We ran LAK on r2SCAN geometries on a Zn atom (bonded to 4 O; 3.60 Å from the defect) at an O vacancy holding two H (charge 0; as two H on metals; the missing O was bonded to 2 In and 2 Zn; nearest metals Zn at 1.9 Å, In at 2.2 Å, In at 2.5 Å, Zn at 2.7 Å and Zn at 3.6 Å) in a-In-Zn-O (cation ratio In:Zn = 1:5) (remark: such values missed their lab check; a learned potential made the glass) and found that its ⁶⁷Zn C_Q is 13.7 MHz.
When Au on Zr's site in monoclinic ZrO2 [P21/c] (net spin 0 μB at charge +1 and 1 μB at charge 0) is calculated with DD-r2SCAN (remark: one charge is never the lowest (negative U); such values missed their lab check), the Franck–Condon energy E<sub>FC</sub> in final charge state 0, from the ground-state geometry of initial charge state +1 is 2.86 eV.
We ran HSE06 + one-dimensional multiphonon theory on the vacancy–gallium complex (Vac<sub>Al</sub>–Ga<sub>Al</sub>) in wurtzite AlN [No. 186] (net magnetization 2 μB (q = -1), 1 μB (q = -2)) (remark: the carrier changes its orbital on the way; from an extrapolated curve; other routes probably dominate; such values missed their lab check badly, and real capture can be far faster) and found that its hole-capture cross section of the -2 charge state at 300 K, direct multiphonon process is 9.8e-21 cm², its hole-capture cross section of the -2 charge state at 150 K, direct multiphonon process is 8.8e-21 cm², its hole-capture cross section of the -2 charge state at 450 K, direct multiphonon process is 2.4e-20 cm², its hole trapping coefficient at 300 K via direct multiphonon emission, trap charge state -2 prior to capture is 9.1e-14 cm³/s and its E<sub>a</sub> of the hole-capture cross-section σ<sub>p</sub>(T) around 300 K (initial charge state q = -2) is 0.03 eV.
We ran r2SCAN+rVV10//rev-vdW-DF2 on the reaction H<sub>2</sub>* + F* → HF* + H* on Mo(321) precovered with 10.8 F per nm² (lateral cell area: 1.11 nm²) (remark: the same calculation in rev-vdW-DF2 missed its lab check on clean surfaces' barriers) and found that its barrier height from the separately adsorbed reactants is 0.94 eV and its reverse barrier height, E<sub>b</sub>,rev, from products at infinite separation on the surface is 0.65 eV.
When the vacancy–arsenic complex (Vac<sub>Te</sub>–As<sub>Te</sub>) in sphalerite-type CdTe (charge +1, atom: Te with 4 Cd at 2.76 to 2.88 Å, 4.7 Å from the defect) is calculated with r2SCAN, the Te Bader charge q (ground state) is -0.59 e and the change in Te Bader charge relative to the perfect crystal is 0.01 e.
When SnCl<sub>2</sub> + H<sub>2</sub>O<sub>2</sub> → Sn(OOH)Cl + HCl (gas-phase protonolysis) is calculated with ωB97X-D3(BJ), the ΔS<sub>rxn</sub> at 298 K and 1 bar is -17.7 J/(mol K) and the reaction zero-point energy change ΔE<sub>ZPE</sub> is -9.7 kJ/mol.
We ran HSE06 on La on Hf's site next to Y on Hf's site in HfSiO4 [I41/amd] (charge 0, spin 1, about C1 symmetry, nucleus: Y with 8 O at 2.19 to 2.60 Å, part of the defect, 5.77 Å from the atom with the most spin) (remark: the defect's images may have set the spin's place; the isotropic part lacks core polarization) and found that its ⁸⁹Y hyperfine A-tensor eigenvalue of smallest magnitude is 2.36 MHz, its ⁸⁹Y principal hyperfine coupling constant (intermediate in magnitude) is 4.86 MHz and its yttrium-89 principal hyperfine coupling of greatest magnitude is 5.58 MHz.
We ran harmonic transition-state theory on optB88-vdW//rev-vdW-DF2 on the reaction NiCp2* → Ni(Cp)* + (Cp)* on Ni/Si-terminated NiSi(111) precovered with 5.2 Cl per nm² (lateral cell area: 1.54 nm²) (remark: the same calculation in rev-vdW-DF2 missed its lab check on clean surfaces' barriers; the layer rearranges into a higher form than its reference, and a lower one may exist; the search may have missed a lower arrangement of the layer; any barrier to entering the layer is left out; DFT didn't follow the whole path; may be too fast, as any rise to the separated fragments isn't counted) and found that its log10 of the reactive sticking probability at 300 °C, assuming no blocking by the layer is -8.4.
We ran optB88-vdW//rev-vdW-DF2 on the reaction Ir(acac)(CO)2* → Ir(CH3C(O)CC(CH3)O)(CO)2* + H* on Ir(211) precovered with 2.2 Si per nm² (1.82 nm² cell, acac: acetylacetonate) (remark: the same calculation in rev-vdW-DF2 missed its lab check on clean surfaces' barriers) and found that its activation energy from the adsorbed reactant is 0.75 eV and its E<sub>TS</sub> relative to the gas-phase reactant is -2.56 eV.
When an F atom (bonded to Ta of the surface) of adsorbed atomic F on clean (100) facet of the cubic polymorph of TaN (distorted structure) (surface concentration Γ = 0.65 nm⁻²) is calculated with PBEsol ΔSCF on r2SCAN+rVV10 geometries (remark: not checked against measurements; the thin slab distorts; the surface is metastable, as it has a lower form; the slab is probably too thin, so it may be 0.4 eV off), the BE(F 1s) + Φ(adsorbate-free surface) − BE(F 1s, F bonded to H in HF gas) is -6.52 eV.
When the band of the O-H stretch of hydrogen-bonded OH bonded to two Hf (one mode per cell) at the reacting site before the step O-H* + MoO2Cl2 → O-MoO2Cl* + HCl on a-HfO<sub>2</sub> with 6.7 surface OH sites per nm² (A<sub>cell</sub> = 1.2 nm²) is calculated with PBEsol (remark: one small patch, and a learned potential made the glass), the average length of the stretching bonds is 0.994 Å.
When a C atom (in C6H15O3Si; bonded to 3 H and C; one of 3 alike) of reacted Si(OEt)4 (split into C6H15FO3Si (with F from the slab, with no bond to the surface) and C2H5O (on Si)) on Si(100)-(2×1) with the dangling bond of every dimer atom saturated by one F (surface concentration Γ = 0.85 nm⁻²) is calculated with r2SCAN ΔSCF on r2SCAN+rVV10 geometries (remark: not checked against measurements; other products may be lower), the C 1s BE shift relative to C bonded to 3 H and C in isolated gas-phase Si(OEt)4 is -0.17 eV, the initial-state part of the C 1s shift (relative to C bonded to 3 H and C in gaseous Si(OEt)4) is 0.81 eV and the final-state (screening) part of the C 1s shift (relative to C bonded to 3 H and C in gaseous Si(OEt)4) is -0.98 eV.
When the vacancy–manganese complex (Vac<sub>Ga</sub>–Mn<sub>Ga</sub>) in alpha-GaN (charge +1, spin 2, about C1 symmetry, nucleus: N with 3 Ga at 1.93 Å, 5.13 Å from the atom with the most spin) is calculated with HSE06 (remark: a state with opposed spins is lower; the ground state is unsure), the isotropic hyperfine parameter A<sub>iso</sub> of ¹⁴N is 9.13 MHz, the axial part b of the ¹⁴N hyperfine interaction (A∥ = a<sub>iso</sub> + 2b) is 9.43 MHz, the ¹⁴N NQCC is 4.09 MHz, the asymmetry parameter of the electric-field-gradient (EFG) tensor is 0.02, the integrated spin magnetization in the atom's Voronoi volume is 0.827 electrons and the integrated s spin density inside the atomic PAW sphere is 0.023 electrons.
We ran RPBE//r2SCAN+rVV10 on the reaction Al* + 3 F* + HCOOH(g) → Al vacancy + AlF2(HCOO)(g) + HF(g) at a top Al atom (originally bonded to 6 F) on six-coordinate site of α-AlF<sub>3</sub>(01-12) (A = 1.92 nm² per surface cell) (remark: r2SCAN+rVV10 missed its lab check on which materials etch) and found that its ΔE<sub>overall</sub> per atom removed is 3.15 eV.
When argon in an interstitial position in tetragonal RuO<sub>2</sub> [No. 136] (lowest-energy site, Ar coordinated by 7 O and 1 Ru, host Ru pushed off lattice sites) is calculated with r2SCAN (remark: run without spin, though r2SCAN would give the crystal moments), the q<sub>Bader</sub>(Ar) is 0.11 e and the argon atomic volume V from Bader partitioning is 14.7 Å^3.
When a zinc substitutional on aluminum in cubic ordered AlSb<sub>0.125</sub>As<sub>0.875</sub> [No. 216] (ordered alloy, 16e Wyckoff site, mixed As3Sb1 coordination shell, average bond length 2.49 Å) is calculated with DD-RSH-CAM (remark: may be too deep; a less sure level; this method missed its lab check), the (0/-) charge transition level above the VBM is 0.50 eV and the (0/-) charge transition level below the CBM is 1.29 eV.